First-principles data

According to DFT (r2SCAN), the (111) surface of HfAu in P4/mmm has a γ_surf of 1.61 J/m².
At the DFT (r2SCAN) level, the (110) surface of YZn11Al in Imm2 shows a γ_surf of 1.04 J/m².
According to DFT (r2SCAN), tetragonal Sc₅GeS₄(001) surface in I4/m has a γ_surf of 0.67 J/m².
At the DFT (r2SCAN) level, orthorhombic CaLaSn₂(100) surface in Amm2 shows a γ_surf of 0.72 J/m².
According to r²SCAN+rVV10, hexagonal Tm₁₀In₃Sb₃(0001) surface in P6̄2m has a γ_surf of 1.13 J/m².
At the DFT (r2SCAN) level, rhombohedral Sm₆RuO₁₂(213̄1) surface in R3̄ shows a γ_surf of 0.82 J/m².
At the DFT (r2SCAN) level, the (111) surface of kyawthuite (bismuth antimonate) shows a γ_surf of 0.93 J/m².
At the DFT (r2SCAN) level, the (110) surface of DyNi4Si in Cmmm (no spin) shows a γ_surf of 1.99 J/m².
According to DFT (r2SCAN), triclinic In₅SnSb₃Te(232) surface in P1 has a γ_surf of 0.44 J/m².
According to DFT (r2SCAN), tetragonal SmNi₂Ge₂(001) surface in I4/mmm (no spin) has a γ_surf of 1.48 J/m².
According to DFT (r2SCAN), orthorhombic SrMg₄Pd(001) surface in Pmma has a γ_surf of 0.68 J/m².
According to DFT (r2SCAN), the (010) surface of Ca2NiPd2 in Cmce (no spin) has a γ_surf of 0.96 J/m².
At the DFT (r2SCAN) level, orthorhombic SrZr₂O₅(110) surface in Cmcm shows a γ_surf of 1.08 J/m².
At the DFT (r2SCAN) level, cubic Mn₃Sn(210) surface in Fm3̄m (remark: perhaps lowered by a distortion) shows a γ_surf of 1.13 J/m².
According to DFT (r2SCAN), antiperovskite Fe₃GaC(112̄0) surface has a γ_surf of 2.06 J/m².
At the DFT (r2SCAN) level, tetragonal Nb₈V(112) surface in I4/mmm shows a γ_surf of 2.38 J/m².
According to DFT-PBEsol, the (10-14) surface of TiVC2 in R-3m has a γ_surf of 1.65 J/m².
At the DFT (r2SCAN) level, orthorhombic KSr₂BiO₅(100) surface in Immm shows a γ_surf of 0.73 J/m².
At the DFT (r2SCAN) level, monoclinic Cu₂CdSiTe₂S₂(100) surface in C2 (remark: may be polar) shows a γ_surf of 0.77 J/m².
At the r²SCAN+rVV10 level, trigonal In₂Sb₄S₉(011̄2) surface in P3̄c1 shows a γ_surf of 0.33 J/m².
At the DFT (r2SCAN) level, the (311) surface of AlMo4S8 in F-43m shows a γ_surf of 0.76 J/m².
At the DFT (r2SCAN) level, trigonal LaAgZnAs₂(101̄1) surface in P3m1 shows a γ_surf of 0.49 J/m².
At the r²SCAN+rVV10 level, cubic Ca₃PN(310) surface in Pm3̄m shows a γ_surf of 1.14 J/m².
At the DFT (r2SCAN) level, the (100) surface of Ni6ZnSb in Fm-3m shows a γ_surf of 1.95 J/m².